Calculated properties

Ga2Ni3Ba [P6/mmm] | HSE | density of states within about 0.2 eV of the Fermi energy 0.369 states/eV per atom | isotropic shear modulus μ (Hill approximation) 38.39 GPa | aggregate Young's modulus Y (VRH) 101.2 GPa | single-crystal elastic constant C11 126.8 GPa | single-crystal elastic constant C12 57.22 GPa | single-crystal elastic constant C13 80.86 GPa
SrSiP [P4/nmm] | vdW-DF-cx | density of states within about 0.2 eV of the Fermi energy 0.294 states/eV per atom
ReTe2 (rhenium ditelluride) [P6_3/mmc] | rVV10 | density of states within about 0.2 eV of the Fermi energy 0.870 states/eV per atom | single-crystal elastic constant C11 72.88 GPa | single-crystal elastic constant C12 72.89 GPa | single-crystal elastic constant C13 13.21 GPa | single-crystal elastic constant C33 48.17 GPa | single-crystal elastic constant C44 14.57 GPa
Pt4ScHfMg2Sr2 [C222] | r²SCAN | density of states within about 0.2 eV of the Fermi energy 0.461 states/eV per atom
Ag2RuZr [I4/mmm] | BEEF-vdW | density of states within about 0.2 eV of the Fermi energy 0.414 states/eV per atom | average band velocity magnitude at EF 3.931 10⁵ m/s
Ag3CuTi2 [P-6m2], -1.5% equibiaxial strain in (11-20) | TM | density of states within about 0.2 eV of the Fermi energy 0.734 states/eV per atom | elastic strain energy 6.477 meV per atom | average in-plane stress (tensile positive) -4.141 GPa
BaLaAl2Ge2 [P-3m1] | AM05 | density of states within about 0.2 eV of the Fermi energy 0.440 states/eV per atom
PtIrCa2N2 [Pmmm] | HSE | density of states within about 0.2 eV of the Fermi energy 0.238 states/eV per atom
La3ZnO [Pm-3m], cell parameters taken from MgLa3O | SCAN (remark: doubtful) | density of states within about 0.2 eV of the Fermi energy 0.631 states/eV per atom
MoZr3Si2Ge2 [Pmm2] | SCAN+rVV10 | density of states within about 0.2 eV of the Fermi energy 0.514 states/eV per atom
L12 Pd3Pt, -3% equibiaxial strain in (001) | MS-B86bl | density of states within about 0.2 eV of the Fermi energy 1.683 states/eV per atom | elastic strain energy 17.49 meV per atom | average in-plane stress (tensile positive) -6.883 GPa
Au2TeS [Cmc2_1] | OFR2 (remark: doubtful: it relaxed to a cell whose proportions differ from the given one's by over 8%) | density of states within about 0.2 eV of the Fermi energy 0.150 states/eV per atom
Y2CoAl3 [Cm] | N12 | density of states within about 0.2 eV of the Fermi energy 0.785 states/eV per atom
IrLiIn2 [Fm-3m] | PBEsol+SOC | density of states within about 0.2 eV of the Fermi energy 0.380 states/eV per atom | average band velocity magnitude at EF 8.203 10⁵ m/s
Ni5Mn [Cmmm], applied [100]–[010] shear of +3.38% | optB86b-vdW | density of states within about 0.2 eV of the Fermi energy 1.179 states/eV per atom | spin polarisation of the electronic states near the Fermi level -28.43 % | largest atomic spin magnetic moment 3.159 μB
WAl [P4/nmm], on the lattice of WSi | LAK | density of states within about 0.2 eV of the Fermi energy 0.410 states/eV per atom | average band velocity magnitude at EF 4.803 10⁵ m/s
RuZr2 [P-3m1] | AM05 | density of states within about 0.2 eV of the Fermi energy 1.189 states/eV per atom
PdSr3As4 [Immm], -1.2% equibiaxial strain in (001) | SOGGA | density of states within about 0.2 eV of the Fermi energy 0.308 states/eV per atom | elastic strain energy 2.189 meV per atom | average in-plane stress (tensile positive) -1.065 GPa
ZnPt2Y2 [Immm] | TPSS | density of states within about 0.2 eV of the Fermi energy 0.666 states/eV per atom
Ga2Sc6N [Fm-3m] | GGA-PBEsol | density of states within about 0.2 eV of the Fermi energy 0.808 states/eV per atom | isotropic shear modulus μ (Hill approximation) 58.74 GPa | aggregate Young's modulus Y (VRH) 143.4 GPa | single-crystal elastic constant C11 148.5 GPa | single-crystal elastic constant C12 54.09 GPa | single-crystal elastic constant C44 67.97 GPa
MnTe2 (manganese ditelluride) [P-3m1] | rVV10 | density of states within about 0.2 eV of the Fermi energy 0.569 states/eV per atom | average band velocity magnitude at EF 4.318 10⁵ m/s | spin polarisation of the electronic states near the Fermi level 24.94 % | isotropic shear modulus μ (Hill approximation) 14.70 GPa | aggregate Young's modulus Y (VRH) 38.82 GPa | single-crystal elastic constant C11 68.98 GPa
GePb9 [R3m] | OFR2 (remark: doubtful) | density of states within about 0.2 eV of the Fermi energy 0.295 states/eV per atom
Ta2Pd [P4/nmm] | WC | density of states within about 0.2 eV of the Fermi energy 0.814 states/eV per atom
MnPdLaGe2 [I-4m2], (110) biaxial strain, ε∥ = +2%, ε⊥ = 0 | r2SCAN+rVV10 | density of states within about 0.2 eV of the Fermi energy 0.314 states/eV per atom | spin polarisation of the electronic states near the Fermi level 11.23 % | largest atomic spin magnetic moment 4.034 μB | elastic strain energy 10.78 meV per atom | average in-plane stress (tensile positive) 4.254 GPa
Gd3ScO [Pm-3m], at 1.5 GPa | HSE (remark: not the ground state) | density of states within about 0.2 eV of the Fermi energy 0.496 states/eV per atom | spin polarisation of the electronic states near the Fermi level 13.74 % | largest atomic spin magnetic moment 7.261 μB
Co3Si [Pm-3m], +1.5% equibiaxial strain in (111) | AM05 | density of states within about 0.2 eV of the Fermi energy 1.464 states/eV per atom | average band velocity magnitude at EF 1.866 10⁵ m/s | spin polarisation of the electronic states near the Fermi level -32.15 % | largest atomic spin magnetic moment 0.401 μB | elastic strain energy 7.601 meV per atom | average in-plane stress (tensile positive) 7.882 GPa
AgF2 (argentic fluoride) [P2_1/c], +1% equibiaxial strain in (001) | HSE | density of states within about 0.2 eV of the Fermi energy 0.401 states/eV per atom | elastic strain energy 0.279 meV per atom | average in-plane stress (tensile positive) 0.242 GPa
Y3Au2Ag [P4/mmm] | HISS+SOC | density of states within about 0.2 eV of the Fermi energy 0.468 states/eV per atom
Al3CuTi2 [R-3m], +1.5% equibiaxial strain in (11-20) | PBEsol+SOC | density of states within about 0.2 eV of the Fermi energy 0.962 states/eV per atom | largest atomic spin magnetic moment 0.208 μB | magnitude of the largest atomic orbital magnetic moment 0.003 μB
L12 TiPt3 [Pm-3m], at 4 GPa | MS-PBEl | density of states within about 0.2 eV of the Fermi energy 0.330 states/eV per atom | average band velocity magnitude at EF 3.086 10⁵ m/s
InGaZnSc [Pmmm] | LDA | density of states within about 0.2 eV of the Fermi energy 0.305 states/eV per atom | average band velocity magnitude at EF 7.798 10⁵ m/s
Zr4C2SbTe [P-6m2] | rMGGAC | density of states within about 0.2 eV of the Fermi energy 0.357 states/eV per atom